First-principles data

LC-ωPBE-D3(BJ)/SMD//B3LYP-D4 gives aqueous-phase Si–O bond scission in the SiO$_2$ cluster model Si(OSiH$_3$)(OH)$_2$-OH by HO$_2$⁻ without O–O cleavage in the anion (3 added explicit waters, c(etchant) = 1 mol/L, along the associative path) (remark: this method missed its lab check) a relative Gibbs energy of the pre-reactive complex (25 °C, separated reactants as zero) of -16.2 kJ/mol, a free energy of the Si–O bond-forming transition state TS1 relative to the isolated reactants at 25 °C of 24.7 kJ/mol, a ΔG of the adduct intermediate with respect to the separate reactants at 25 °C of 9.4 kJ/mol, a relative Gibbs energy of TS2 (Si-O cleavage and H transfer, 25 °C, separated reactants = 0) of 60.8 kJ/mol and a Gibbs free energy change from the separated reactants to the product complex at 25 °C of 7.9 kJ/mol. ωB97M-V/C-PCM//B3LYP-D4 gives the aqueous cleavage of the Si-N bond of Si(NH2)(OH)2-N(SiH3)2 (a cluster model of silicon nitride) by water (helped by NH3) (3 further explicit waters, etchant at 1 mol/L, associative path) (remark: this method missed its lab check) a relative Gibbs energy of the pre-reactive complex (25 °C, separated reactants as zero) of 25.4 kJ/mol, a G$_{rel}$ of the Si–O bond-forming, H-transfer transition state TS1 (25 °C, zero at separated reactants) of 61.5 kJ/mol, a relative Gibbs energy of intermediate 1 (adduct, 25 °C, separated reactants = 0) of 60.6 kJ/mol, a relative Gibbs energy of TS2 (hydrogen transfer, 25 °C, separated reactants as zero) of 73.9 kJ/mol, a relative Gibbs energy of the adduct INT2 (25 °C, separated reactants as zero) of 14.8 kJ/mol and a Gibbs free energy of the third intermediate (adduct) relative to the separated reactants at 25 °C of 64.4 kJ/mol. PBE0-D3(BJ)/SMD//B3LYP-D4 predicts that Ti–O bond cleavage in TiF$_3$-OTi(OH)$_3$ (a cluster model of TiO$_2$) by HF together with H$_3$O⁺ in aqueous solution (reactants plus 3 explicit H2O, preformed etchant complex conc. 1 M, incoming group attaches to the metal first) (remark: this method missed its lab check; includes the metal's uptake of water; the metal may hold too few waters; forms with a further bridge, which can be much lower, were left out) has a relative Gibbs energy of the pre-reactive complex (25 °C, separated reactants as zero) of -36.3 kJ/mol, a free energy at 25 °C of the intermediate with the bond unbroken and a new non-aqua ligand on the metal centre, relative to the isolated reactants of -57.5 kJ/mol and a Gibbs free energy change from the separated reactants to the product complex at 25 °C of -43.0 kJ/mol. LC-ωPBE-D3(BJ)/SMD//B3LYP-D4 predicts that the aqueous Si(SiH$_3$)$_3$–Br + H2O reaction (Si–Br cleavage, cluster model of Si following a halogen etch) (no extra explicit H2O, [etchant] = 1 M, direct route, no adduct) (remark: this method missed its lab check) has a relative Gibbs energy of the pre-reactive complex (25 °C, separated reactants as zero) of 18.9 kJ/mol and a Gibbs free energy change from the separated reactants to the product complex at 25 °C of 48.8 kJ/mol. ωB97M-V/C-PCM//B3LYP-D4 gives In-O bond breaking by H2O in the water-solvated In(OH)F(H$_2$O)-OIn(OH)$_2$(H$_2$O) cluster model of In$_2$O$_3$ (pure-water hydrolysis, 3 explicit water molecules added) (remark: this method missed its lab check; includes the metal's uptake of water; the metal may hold too few waters; forms with a further bridge, which can be much lower, were left out) a relative Gibbs energy of the pre-reactive complex (25 °C, separated reactants as zero) of -90.1 kJ/mol, a ΔG(separated reactants → TS) at 25 °C for In–O rupture of -51.1 kJ/mol and a Gibbs free energy change from the separated reactants to the product complex at 25 °C of -60.6 kJ/mol. ωB97M-V/SMD//B3LYP-D4 gives the aqueous cleavage of the Si-Si bond of SiH2(SiH3)-SiH3 (a cluster model of silicon) by HF2⁻ (6 further explicit waters, etchant at 1 mol/L, associative path) (remark: this method missed its lab check) a relative Gibbs energy of the pre-reactive complex (25 °C, separated reactants as zero) of 33.6 kJ/mol, a free energy of the Si–F bond-forming transition state TS1 relative to the isolated reactants at 25 °C of 81.6 kJ/mol, a relative Gibbs energy of intermediate 1 (adduct, 25 °C, separated reactants = 0) of 68.8 kJ/mol, a Gibbs free energy of the second intermediate (bond cleaved, new group on the central atom) relative to the separated reactants at 25 °C of 103.3 kJ/mol, a Gibbs free energy of intermediate 3 (bond cleaved, new group on the central atom) relative to the separated reactants at 25 °C of 97.9 kJ/mol and a Gibbs free energy change from the separated reactants to the product complex at 25 °C of -58.9 kJ/mol. ωB97M-V/SMD//B3LYP-D4 predicts that the aqueous cleavage of the Sc-O bond of Sc(OH)2(H2O)-OSi(OH)3 (a cluster model of a silicate of Sc) by HF2⁻ (3 further explicit waters, etchant at 1 mol/L, a path on which the metal first binds the new group) (remark: this method missed its lab check; includes the metal's uptake of water; the metal may hold too few waters; forms with a further bridge, which can be much lower, were left out) has a relative Gibbs energy of the pre-reactive complex (25 °C, separated reactants as zero) of -69.1 kJ/mol, a free energy of the Sc–F bond-forming transition state TS1 relative to the isolated reactants at 25 °C of -48.4 kJ/mol, a ΔG(INT1) at 25 °C relative to separated reactants (scissile bond intact, incoming non-water ligand coordinated to the metal) of -95.6 kJ/mol, a G(TS2) − ΣG(isolated reactants) for the Sc–F bond-forming step at 25 °C of -61.9 kJ/mol, a ΔG of the second intermediate vs. separated reactants (bond intact, new ligand other than H2O on the metal, 25 °C) of -116.0 kJ/mol and a relative free energy of TS3 (2 H transfers, 25 °C, isolated reactants = 0) of -87.4 kJ/mol. r2SCAN-D4/SMD//B3LYP-D4 gives the Si–F bond-breaking reaction in the aqueous acid hydrolysis of Si(OH)$_3$-F by H$_3$O⁺ (4 added explicit waters, c(etchant) = 1 mol/L, along the associative path) (remark: this method missed its lab check; probably too high, as the hydronium must stay beside the bond) a relative Gibbs energy of the pre-reactive complex (25 °C, separated reactants as zero) of 13.6 kJ/mol, a free energy of the Si–O bond-forming transition state TS1 relative to the isolated reactants at 25 °C of 44.5 kJ/mol, a ΔG of the adduct intermediate with respect to the separate reactants at 25 °C of 38.4 kJ/mol, a free energy at 25 °C of the transition state TS2 for Si–F cleavage with 3-fold H transfer relative to the reactants at infinite separation of 79.3 kJ/mol and a Gibbs free energy change from the separated reactants to the product complex at 25 °C of 40.1 kJ/mol. LC-ωPBE-D3(BJ)/SMD//B3LYP-D4 predicts that the aqueous cleavage of the Si-O bond of SiF3-OSi(OH)3 (a cluster model of SiO2) by water (4 further explicit waters, in pure water, associative path) (remark: this method missed its lab check) has a relative Gibbs energy of the pre-reactive complex (25 °C, separated reactants as zero) of 13.4 kJ/mol, a relative Gibbs energy of intermediate 1 (adduct, 25 °C, separated reactants = 0) of 6.2 kJ/mol, a relative Gibbs energy of TS2 (hydrogen transfer, 25 °C, separated reactants as zero) of 9.4 kJ/mol, a relative Gibbs energy of the adduct INT2 (25 °C, separated reactants as zero) of 1.5 kJ/mol, a Gibbs free energy change at 25 °C from the isolated reactants to the third transition state (transfer of hydrogen) of 25.5 kJ/mol and a Gibbs free energy of the third intermediate (adduct) relative to the separated reactants at 25 °C of 20.5 kJ/mol. ωB97M-V/SMD//B3LYP-D4 gives the H$_3$PO$_4$-promoted aqueous hydrolysis of the Si-Si bond of SiHF$_2$-SiH$_3$ (Si cluster model) (3 added explicit waters, c(etchant) = 1 mol/L, along the associative path) (remark: this method missed its lab check) a relative Gibbs energy of the pre-reactive complex (25 °C, separated reactants as zero) of 14.7 kJ/mol, a G$_{rel}$ of the Si–O bond-forming, H-transfer transition state TS1 (25 °C, zero at separated reactants) of 47.6 kJ/mol, a ΔG of the adduct intermediate with respect to the separate reactants at 25 °C of 34.3 kJ/mol, a G$_{TS2}$ − ΣG(isolated reactants) at 25 °C (cleavage of the Si–Si bond and transfer of H) of 101.0 kJ/mol and a Gibbs free energy change from the separated reactants to the product complex at 25 °C of -102.6 kJ/mol. PBE0-D3(BJ)/SMD//B3LYP-D4 gives the aqueous cleavage of the Ge-H bond of Ge(SiH3)3-H (a cluster model of SiGe) by water (helped by H3PO4) (3 further explicit waters, etchant at 1 mol/L, direct path with no adduct) (remark: this method missed its lab check) a relative Gibbs energy of the pre-reactive complex (25 °C, separated reactants as zero) of 31.7 kJ/mol, a free energy barrier measured from the isolated reactants at 25 °C for forming Ge–O and breaking Ge–H with H transfer of 147.5 kJ/mol and a Gibbs free energy change from the separated reactants to the product complex at 25 °C of 42.9 kJ/mol. PBE0-D3(BJ)/SMD//B3LYP-D4 predicts that the aqueous cleavage of the Si-O bond of Si(CH2OH)(OH)2-OSiH3 (a cluster model of a low-k film or a silane's monolayer) by water (helped by H3PO4) (3 further explicit waters, etchant at 1 mol/L, associative path) (remark: this method missed its lab check) has a relative Gibbs energy of the pre-reactive complex (25 °C, separated reactants as zero) of -2.6 kJ/mol, a ΔG of the adduct intermediate with respect to the separate reactants at 25 °C of 62.5 kJ/mol, a relative Gibbs energy of TS2 (Si-O cleavage and H transfer, 25 °C, separated reactants = 0) of 66.0 kJ/mol and a Gibbs free energy change from the separated reactants to the product complex at 25 °C of 13.1 kJ/mol.